Calculated properties

RuSi (No. 221), one H atom captured by the Si monovacancy, H next to 2 Ru and 2 Si by DFT-r2SCAN → Bader charge on H -0.11 e, volume of the H atom's Bader basin 3.8 Å^3
cyclo[CH(SiH3)CHCHCHCH] adsorbed on Si-terminated IrSi(011) (axes b < a < c) by rev-vdW-DF2 (remark: some starts fell apart, so it may be short-lived) → shortest C–Si bond length between adsorbate and surface 1.92 Å, shortest C–Ir bond length between adsorbate and surface 2.34 Å, length of the Si–H bond in the adsorbed state 1.49 Å, length of the Si–C bond in the adsorbed state 1.89 Å, r_max(C–C), adsorbate-internal bonds 1.56 Å
a-In-Ga-O (cation ratio In:Ga = 1:2), 48 Ga atoms, defect-free, quenched sample 1 by DFT-r2SCAN (remark: not checked against measurements; a learned potential made the glass) → standard deviation of the initial-state Ga 1s core-level shift across atoms 0.23 eV, lowest initial-state Ga 1s BE shift relative to the site average -0.67 eV, largest positive deviation of the initial-state Ga 1s core-electron binding energy (CEBE) from its mean over the atoms 0.44 eV
amorphous SiO2 on amorphous InGaZnO4, O atom (bonded to 1 Si at 1.67 Å and 2 In at 2.09 to 2.19 Å; 2.9 Å from the defect's centre; 1.2 Å into the amorphous InGaZnO4 from the interface) at an O vacancy with added F (charge +1; 1.3 Å into the amorphous InGaZnO4 from the interface) in a stack by HSE06 ΔSCF (remark: atoms' shifts narrowly missed their lab check; one small model of the interface; includes a wider rearrangement of the stack) → ΔBE(O 1s) vs. the interior mean of defect-free amorphous InGaZnO4 0.77 eV
gas-phase dissociative electron attachment e⁻ + TeEtCl → TeCl + C2H5⁻ by B2GP-PLYP-D3(BJ)//ωB97X-D3(BJ) (remark: not checked against measurements) → thermochemical threshold at 0 K 2.49 eV
electron-induced heterolytic cleavage CH2SiH3 → SiH3CH⁺ + H⁻ with isomerization of the cation in the gas phase, parent molecule: silylmethyl radical by r²SCAN-D4//ωB97X-D3(BJ) (remark: not checked against measurements) → thermochemical threshold at 0 K 10.44 eV
clean (110) surface of tungsten, C atom (in CO; bonded to O, and to 4 W of the surface) of the adsorbed product of the step CoCp(CO)2 → Co(C5H5)(CO)* + CO*, coverage 0.88 per nm² by RPBE ΔSCF on r²SCAN+rVV10 geometries (remark: not checked against measurements; the product may have lower forms) → C 1s core-level shift relative to C bonded to O and Co in gas-phase CoCp(CO)2, after adding the work function of the adsorbate-free surface -3.10 eV
diamond cubic Si (Fd-3m), interstitial As, charge +1, no free-carrier scattering, 1e20 defects/cm³ by PBEsol (partly with r²SCAN force constants) + T-matrix and Boltzmann transport (remark: the same calculation in r2SCAN missed its lab check on dopants that give free carriers; from a small supercell, whose images affect the defect strongly) → average inverse relaxation time for phonon-defect scattering at 1 THz 0.61 ns⁻¹, average inverse relaxation time for phonon-defect scattering at 1.5 THz 4.6 ns⁻¹, average inverse relaxation time for phonon-defect scattering at 2 THz 34 ns⁻¹, average inverse relaxation time for phonon-defect scattering at 3 THz 220 ns⁻¹, average inverse relaxation time for phonon-defect scattering at 4 THz 140 ns⁻¹, average inverse relaxation time for phonon-defect scattering at 6 THz 150 ns⁻¹
amorphous AlOF model, reaction Al* + 3 F* + CO(g) → Al vacancy + AlF3(CO)(g) at a top Al atom (originally bonded to 4 F and 2 O), in a rebuilt form of the surface, 1.39 nm² cell by HSE06-D3(BJ)//r²SCAN+rVV10 (remark: not checked against measurements; one site of one small amorphous model) → total reaction energy per atom removed 4.59 eV
gaseous FeCl(CO)4, name: tetracarbonylchloroiron by r²SCAN-D4//ωB97X-D3(BJ) (remark: not checked against measurements; the double hybrid and the other functionals disagree) → electron affinity at the fixed neutral geometry 1.98 eV, EA_adiab 2.85 eV, vertical detachment energy (VDE) of the anion 3.54 eV
α-Al2O3, carbon–nitrogen defect pair (C_O–N_O), charge -1 by DFT-r2SCAN → Al Bader charge (one atom, 1.6 Å from the defect center) 2.47 e, Al Bader charge (one atom, 2.2 Å from the defect center) 2.50 e, average net Bader charge of 2 aluminum atoms at a distance of 2.3 Å from the defect centre 2.48 e, Al Bader charge (one atom, 2.4 Å from the defect center) 2.46 e, O Bader charge (one atom, 2.4 Å from the defect center) -1.67 e, O Bader charge (one atom, 2.5 Å from the defect center) -1.68 e
hydroxylated (-111) surface of monoclinic ZrO2 with 4.5 bridging OH groups per nm², C atom (in C2F3O2; bonded to 3 F and C) of reacted CF3COOH (split into C2F3O2 (on Zr) and H (on O)), coverage 0.75 per nm² by r²SCAN ΔSCF on r²SCAN+rVV10 geometries (remark: its lab check passed, but had no case like this; other products may be lower; less sure, as electrons probably drifted into a level that the hole pulls down) → C 1s core-level binding energy (CLBE, from the surface's pre-adsorption vacuum level, aligned to one measured peak) 297.49 eV
P21/c ZrO2 with 12.5% of the cations replaced by La, charge-balanced by O vacancies at 3.12% site concentration, clamped to the polar phase's (001) plane at +2% biaxial strain, in its own lowest orientation, one quasi-random Zr28La4O62 cell by r²SCAN+rVV10 → effective coordination number of lanthanum 6.6, average bond length of La 2.397 Å, effective coordination number of zirconium 6.5, average bond length of Zr 2.138 Å, effective coordination number of oxygen 3.3, average bond length of O 2.152 Å
breaking of the silicon-silicon bond in SiF3-SiH3 (a molecular model of silicon) by the F⁻ ion in water, 3 further explicit waters, etchant at 1 mol/L, associative path by r²SCAN-D4/SMD//B3LYP-D4 (remark: this method missed its lab check) → ΔG‡(25 °C, largest rise from reactants or any earlier minimum) 66.9 kJ mol⁻¹, per-bond log10 TST rate (rate in s⁻¹) for 1 M etchant at T = 25 °C 1.1
CH2NHC adsorbed on Ru(10-11) by optB88-vdW//rev-vdW-DF2 (remark: the same calculation in rev-vdW-DF2 missed its lab check) → energy of formation from CH4(g), NH3(g) and H2(g) 1.71 eV
(100) 180° domain wall in orthorhombic Pca21 HfO2, with the tetragonal pattern kept and the polar layers shifted by half a cell, at -3% biaxial strain across the polar axis by DFT-r2SCAN (remark: not checked against measurements) → domain wall formation energy (DWE) 607.3 mJ/m², wall-migration barrier for the entire wall advancing one step, each O staying in its own cation tetrahedron 14.1 mJ/m², change in polarization across the wall, with oxygen staying in its cation tetrahedron 124.2 μC/cm2